HSE predicts that a Li-for-In substitution in bixbyite indium(III) oxide (Ia3̄) (C2-symmetric In site, q = +1, 1 unpaired electron(s)) (remark: rough, as an atom is too loosely held to be harmonic) has a Li–O stretching force constant for the 2 nearest O neighbors of 1.2 eV/Å², a Li–O stretching force constant for the 3rd to 4th nearest O atoms of -0.5 eV/Å² and a bond-stretching force constant k between Li and its 5th through 6th closest O atoms of 0.2 eV/Å².

r2SCAN-D4/SMD//B3LYP-D4 predicts that water attack that cleaves the Ti–N bond of the oxidized titanium nitride surface model TiF₃-NH₂ in an aqueous medium (hydrolysis in pure water, 3 additional explicit water molecules) (remark: this method missed its lab check; the metal has fewer neighbors than in many solids, so may react far more easily than its film; the metal may hold too few waters; ωB97M-V's barriers on metals are below measured ones) has a Gibbs energy of activation at 25 °C taken as the largest increase from the reactants or any preceding minimum of 46.0 kJ/mol and a log10 k (Eyring, per bond, k in s⁻¹, 25 °C, pure water) of 4.7.

rev-vdW-DF2 predicts that Ir(hfac)(CO)2 adsorbed on Ir(211) precovered with 5.5 O per nm² (1.82 nm² cell, hfac: hexafluoroacetylacetonate) (remark: this method missed its lab check on clean surfaces; the layer rearranges into a higher form than its reference, and a lower one may exist; the search may have missed a lower arrangement of the layer) has an adsorbate binding energy (negative = attractive) of -1.71 eV.

rev-vdW-DF2 predicts that an ordered monolayer of the carboxylic acid C5H10O2 (R-COOH → RCOO* + ½ H2, R = butyl) on bare Re(0001) (3.81 molecules per nm², 1 per cell) (remark: this kind of calculation missed its lab check; such tilts were far too large) has a tilt angle of the tails relative to the surface normal of 74 deg.

r2SCAN+rVV10 predicts that Sn_4 on ML 1T-HfS₂ (most stable three-dimensional or standing geometry) has a shortest Sn-Sn distance in the cluster of 2.83 Å, a shortest interatomic distance to S in the surface of 2.66 Å, a Q_Bader of the cluster of 1.25 e, a cluster-projected net spin moment, Hirshfeld scheme of 0.0 μB and an adhesion energy of the cluster to the support, without cluster relaxation energy (positive = attractive) of 1.89 eV.

LDA on r2SCAN+rVV10 geometries gives a vacuum-separated Hf₀.₅Zr₀.₅O₂ (100) slab containing 6 cation planes and constructed from the non-centrosymmetric orthorhombic structure (space group Pca2_1) (P along c, Hf/Zr alternating planes, 1×2, bare, 2×Nd_Hf and 1×V_O per 51 Å² cell, dopants in the top cation layer at the undoped film's lower-vacuum-level face) (remark: the same calculation in r2SCAN+rVV10 missed its lab check; the doped film is only metastable; the doped film is only metastable with the dopants in the middle) an E_seg (vs. film center, < 0 favorable) of -0.863 eV per Nd.

HSE06 on r2SCAN geometries gives an O atom (bonded to 3 Ga; 3.39 Å from the defect) at an O vacancy holding one H (charge +1; as H on metal; the missing O was bonded to 1 In and 2 Ga; nearest metals Ga at 1.7 Å, In at 2.2 Å, Ga at 2.8 Å, Ga at 3.0 Å and Ga at 3.3 Å) in amorphous oxide of In and Ga in the atomic ratio 1:5 (remark: such values missed their lab check; a learned potential made the glass; includes a lasting rearrangement of the glass) an electric quadrupole coupling constant C_Q of the O-17 nucleus of 5.86 MHz.

HSE06//r2SCAN+rVV10 predicts that AlN(0001), with OH on three in four of the top Al atoms and H2O on the rest, after adsorbing 6.0 HF per nm² (1.00 nm² cell) (remark: a rebuilt layer, which a real surface needn't reach; the polar slab has an unscreened field; the starting surface has a lower form) has an E_v of the slab's upper half relative to E_vac of -8.85 eV.

LAK on r2SCAN geometries gives an O atom (bonded to 3 In and 1 Zn; 3.85 Å from the defect) at an O vacancy with one H 3.1 Å away (charge -1; as H on metal; the missing O was bonded to 4 In; the metals nearest to the vacant site are In at 1.7 Å, In at 1.9 Å, In at 2.2 Å, In at 3.1 Å and In at 3.7 Å) in amorphous In-Ga-Zn oxide (In:Ga:Zn = 10:1:1) (remark: such values missed their lab check; a learned potential made the glass; it may ionize in a larger cell; metals trap two of the electrons, and in HSE06 such forms are almost never as stable as charge +1) an electric quadrupole coupling constant C_Q of the O-17 nucleus of -2.67 MHz.

ωB97M-V/C-PCM//B3LYP-D4 predicts that the SiON wet-etch step in which H₃PO₄ and H₃O⁺ jointly cleave the Si-N bond of the model cluster Si(OSiH₃)(NH₂)₂-NHSiH₃ in water (associative reaction path, 1 M etchant as a preformed complex, 3 added explicit waters) (remark: this method missed its lab check) has a Gibbs free energy of association of the separated reactants into the reactant complex at 25 °C of -8.6 kJ/mol, an activation free energy from the separated reactants to the first transition state (Si–O bond formation) at 25 °C of -0.5 kJ/mol, a ΔG of the first intermediate (adduct) vs. separated reactants at 25 °C of -68.6 kJ/mol, a free energy of the second transition state (formation of the Si–O bond) relative to the isolated reactants at 25 °C of -37.8 kJ/mol, a relative Gibbs energy of the adduct INT2 (25 °C, separated reactants as zero) of -62.0 kJ/mol and a TS3 free energy referenced to the free reactants (H transfer, 25 °C) of -56.8 kJ/mol.

rev-vdW-DF2 gives the HCOOH* → COOH* + H* step on the (0001) facet of Ru precovered with 1.3 COD per nm² (1.59 nm² cell, cod: 1,5-cyclooctadiene) a C-H bond length in the transition state (breaking bond) of 1.40 Å, a rigid-slab imaginary frequency at the first-order saddle point, given as a positive number of 475 cm^-1, a q_ads(TS), net Bader charge of -0.62 e and a ZPE correction to the forward barrier of -0.13 eV.

r2SCAN on HSE06 geometries predicts that W on Hf's site next to a vacancy of Zr in HfZrO4 (Pc) (polar orthorhombic phase, Hf and Zr in alternate (001) planes, charge -3, spin 1/2, about C1 symmetry, nucleus: W with 7 O at 1.77 to 2.50 Å, part of the defect and with the most spin) (remark: transition-metal guests' couplings missed their lab check; the orbital term is left out, and may be large; the isotropic part lacks core polarization; in a test radical the isotropic part was over 25% off the all-electron value) has a ¹⁸³W anisotropic HFCC (A∥ − A_iso)/2 of -28.7 MHz.

r²SCAN predicts that an O atom (bonded to 2 Ga and 1 Zn; 3.35 Å from the defect) at interstitial H (charge +1; as a hydroxyl; nearest metals Ga at 2.4 Å, Zn at 2.7 Å, Ga at 2.8 Å, Zn at 2.8 Å and Ga at 3.4 Å) in amorphous oxide of Ga and Zn in the atomic ratio 1:1 (remark: such values missed their lab check; a learned potential made the glass; the sign means little, as η is near 1) has an electric quadrupole coupling constant C_Q of the O-17 nucleus of -4.38 MHz and a η_Q of 0.94.

r2SCAN+rVV10 predicts that Mg_5 on ML 1T-PtSe₂ (remark: this method missed its lab check; reactions weren't searched for, so a lower one may exist) has an energy of the surface-bond-breaking configuration relative to the lowest-energy intact configuration of -5.99 eV.

HSE predicts that interstitial H near the interface of HfO₂/SiO₂ on Si(001) (0.5 Å into a-SiO₂ from interface 4, where SiO₂ meets the lower (001) face of Si, +1 charge: 1 O neighbour(s), -1 charge: 1 Si neighbour(s)) (remark: one site in one model; one charge is only metastable; its rebonding leaves an atom further out short of a bond; its depth differs with its charge; this method missed its lab check; includes rebonding) has a vertical (Franck–Condon) transition level from charge state 0 to +1, above E_V of Si of 0.08 eV, a relaxation energy after the vertical transition from charge 0 to +1 of 1.13 eV and an offset ΔQ of the potential energy minima in the configuration coordinate diagram, +1/0 of 7.0 amu^½ Å.

r2SCAN+rVV10 gives a near-interface Si-N bond in nitrided SiO₂ on Si(001) (0.0 Å into the amorphous SiO2 from interface 2, total charge 0, reaction: Si-N + H2 → Si-H + H-N) (remark: one path at one site in one model; not checked against measurements) a ΔE‡ (forward) of 1.70 eV, an E_a,rev of 1.09 eV and an energy change of the reaction (products minus reactants) of 0.61 eV.

RPBE gives substitutional Ti at the Al site of the Σ5 (210)[001] symmetric tilt grain boundary in CsCl-type NiAl (areal solute density 1/0.73 nm⁻²) (remark: not checked against measurements) an effect of solute on work of separation, per solute atom, Rice-Wang (positive = cohesion-enhancing, negative = embrittling), without solute rearrangement to other surface sites of 0.60 eV.

ωB97M-V/SMD//B3LYP-D4 gives the aqueous cleavage of the Si-Si bond of SiH2-SiH2 in the ring SiH2(SiH2)4 (a cluster model of amorphous silicon) by HF (1 M etchant, +3 explicit H2O, direct reaction, no adduct formed) (remark: this method missed its lab check) a ΔE‡_elec(gas) contribution to ΔG‡ (25 °C) of 90.9 kJ/mol, an implicit solvation contribution to the free energy barrier at 25 °C of -37.0 kJ/mol, a vibrational zero-point term in the activation Gibbs energy at T = 25 °C of 0.0 kJ/mol, a ΔH‡_thermal (25 °C, excl. ZPE) of 1.2 kJ/mol and an entropy correction (-TΔS) to the Gibbs activation energy at 25 °C of 48.4 kJ/mol.

r2SCAN+rVV10 predicts that the reaction NH3(g) + CH3* → NH2* + CH4(g) (exchange with a surface group; the molecule's H atom bonds to the surface group's C atom, and the rest of the molecule stays on the surface) at a surface Ga atom on otherwise adsorbate-free In₀.₂₅Ga₀.₇₅N(101̄0) surface (neighbouring N capped by H, 1.39 nm² simulation cell) (remark: not checked against measurements; one random arrangement of the alloy) has an adsorption energy before reaction (negative if bound) of -1.59 eV, an energy change on going from the separated reactants to the separated products of -0.41 eV, a product-complex energy relative to the separated reactants (products adsorbed, not yet desorbed) of -0.67 eV and a desorption energy of the gas-phase product of 0.26 eV.

PBEsol on r2SCAN+rVV10 geometries predicts that a shorted capacitor of polar (Pca21) Hf0.5Zr0.5O2 (001) between W(110) electrodes (8 cation planes thick, ordered alloy, bcc W strained to fit the film, abrupt single-domain model, polarization counted from cubic fluorite, polarized from bottom to top, with one added H atom in the bottom electrode, one per 79 Å², neutral cell) (remark: not checked against measurements) has a hydrogen insertion energy referenced to H₂ at 0 K, uncorrected of 0.43 eV.

BEEF-vdW on rev-vdW-DF2 geometries gives an ordered monolayer of the amine C10H6F17N (R-NH2 → RNH2*, R = 1H,1H,2H,2H-perfluorodecyl) on bare Rh(111) (2.3 molecules per nm², 1 per cell) (remark: this kind of calculation missed its lab check; such changes were mostly too negative) a work function change upon coating of -1.12 eV.

r²SCAN gives diffusion of interstitial In in zircon-type ZrSiO₄ (path: the lowest for long-range travel along one line, charge +3) (remark: not checked against measurements) a migration barrier E_m of 0.21 eV.

HSE gives O_i near the a-Al₂O₃/a-InGa₃Zn₂O₈ interface (at a depth of 5.4 Å in amorphous Al₂O₃ from interface 1, bonded to 1 Al + 1 O for q = 0 and to 3 Al for q = -2) (remark: one site in one model) a net spin polarization N↑ − N↓ in charge state 0 of 0.00 μB, a minimum bond length at the O atom (O–O bond), charge state 0 of 1.454 Å and an intrinsic atomic orbital (IAO) partial charge of O in charge state 0 of -0.46 e.

HSE predicts that an Os-for-Hf substitution in monoclinic hafnia (charge +2, spin 1, about C1 symmetry, nucleus: Os with 7 O at 1.88 to 2.09 Å, part of the defect and with the most spin) (remark: transition-metal guests' couplings missed their lab check; much of the isotropic part may be the PAW potential's error; the PAW potential made test molecules' isotropic parts too large; the orbital term is left out, and may be large; the isotropic part lacks core polarization; in a test radical the isotropic part was over 25% off the all-electron value) has an A_iso(¹⁸⁹Os) of -309 MHz.